Calculated properties

## Al3Ga2InP6 (Cm, monoclinic)
mBJ results
remark: doubtful
conduction-band effective mass: 0.42 m_0

## α-quartz O2Si
PBEsol results
computed maximum bandgap in the neighbourhood of the Fermi energy: 5.720 eV
computed energy separation between the highest filled and lowest empty states: 5.720 eV
observed: band gap = 9.0 eV (quartz, approximate)

## HfO4Zr(001) surface (P2_1/m, monoclinic), 7.1 Å thick
PBEsol results
remark: doubtful: the cells may differ in a second way, such as a distortion that only some of them made, so their differences needn't come from the stated change
computed Eg^dir: 3.659 eV

## KHg2 (Imma), La substituting for K, 1 in 8
r2SCAN results
density of states within about 0.4 eV of the Fermi energy: 0.559 states/eV per atom